Calculations on the point defect Si_Ga (site 4 of 4) in Ga4TeSe3 (P3m1) (Si doping level: 25%) with DFT (r2SCAN) (remark: doubtful) yield a M_tot per cell of 0.109 μB and a maximum local spin moment of 0.024 μB.